First-principles data

* one Br atom on free-standing monolayer h-BN with a four-atom hole (one B and its three neighbours), at the point of landing: r2SCAN+rVV10 frozen-sheet ν̃_harm of the highest guest mode 179 cm-1
* one S atom on free-standing monolayer h-BN with a four-atom hole (one N and its three neighbours) whose 6 rim atoms are replaced by O, at the saddle point for passage through the sheet: r2SCAN+rVV10 (remark: a lower path may be missing) frozen-sheet ν̃_harm of the highest guest mode 238 cm-1, 2nd largest harmonic wavenumber from the guest-only partial Hessian (sheet frozen) 233 cm-1, harmonic vibrational frequency of the guest, 3rd highest, sheet atoms fixed, negative = imaginary -113 cm-1